Simulation summary

formula & space group & functional & result \\
\hline
orthorhombic NaCaAsO$_4$ & No. 62 & DFT-r2SCAN & hole effective mass along the b axis 2.9 m_0; m*$_h$,a 16 m_0; hole effective mass along c 33 m_0 \\
KPb2NpCl8 & P2/m & r2SCAN+rVV10 & hole effective mass at 4° from [101] 5.0 m_0; m$_h$* along [10$\bar{1}$] 50 m_0 \\
C13H15N3S & Cc & r2SCAN+rVV10 & hole effective mass at 3° from [101] 15 m_0; hole effective mass along the b axis 22 m_0 \\
Li6CrF12 & R-3 & DFT-r2SCAN & hole effective mass in the ab plane 12 m_0; hole effective mass along c 8.0 m_0 \\
BaCaZr2O6 & Cmmm & DFT-r2SCAN & hole effective mass along c 1.1 m_0; hole effective mass along the b axis 1.4 m_0; m*$_h$,a 5.8 m_0 \\
NaMgSbCl6 & P-31c & r2SCAN+rVV10 & hole effective mass in the ab plane 5.6 m_0; hole effective mass along c 25 m_0 \\
monoclinic CaAg$_2$SiF$_8$ & No. 10 & DFT-r2SCAN & hole effective mass along the b axis 3.3 m_0; hole effective mass at 12° from [101] 27 m_0 \\
RbHgNpTe3 & Cmcm & r2SCAN+rVV10 & hole effective mass along c 0.35 m_0; m*$_h$,a 0.51 m_0; hole effective mass along the b axis 3.4 m_0 \\
C2H6BaN4O5 & P21/c & r2SCAN+rVV10 & hole mass 4° off the ab-plane normal 14 m_0; hole effective mass along the b axis 42 m_0 \\
orthorhombic uranium tungsten oxide UWO$_5$ & No. 17 & r2SCAN+U & hole effective mass along c 1.4 m_0; hole effective mass along the b axis 3.0 m_0 \\
tetragonal Dy$_4$Si$_2$O$_7$S$_3$ & No. 141 & DFT-r2SCAN & hole effective mass in the ab plane 4.2 m_0; hole effective mass along c 3.0 m_0 \\
C7H4N4S & P21/c & r2SCAN+rVV10 & hole effective mass along the b axis 3.1 m_0; hole effective mass at 23° from [101] 3.5 m_0; hole effective mass at 20° from [10$\bar{1}$] 4.5 m_0 \\